Computed values

Na₂Ti₂O₅ (C2/m, No. 12) was studied in r2SCAN, where its calculated lowest direct bandgap equals 3.64 eV.
Within HSE06, InSeBr (R3m, No. 160) is found to have a calculated lowest direct bandgap of 2.70 eV, a D_calc of 4.68 g/cm3 and an E_hull (compound itself excluded from the hull) of 28 meV/atom. When InSeBr (CdCl2 type, R-3m) is measured, the density is 5.11 g/cm³ (experimental density, not X-ray).
antifluorite Li₂S (Fm3̄m, No. 225) was studied in r2SCAN, where its calculated lowest direct bandgap equals 4.96 eV.
Within r2SCAN+D4, PCl₃ (R3̄, No. 148) is found to have a calculated lowest direct bandgap of 4.40 eV.
Within HSE06, Cs₂PdI₄ (Immm, No. 71) is found to have a calculated lowest direct bandgap of 2.52 eV.
Within HSE06, AgNO3 (R3m) is found to have a calculated lowest direct bandgap of 4.09 eV.
Within HSE06, TlCuHfS₃ (Cmcm, No. 63) is found to have a calculated lowest direct bandgap of 1.77 eV.
Pb₂LuSbO₆ (P2₁/c, No. 14) was studied in HSE06, where its calculated lowest direct bandgap equals 3.81 eV.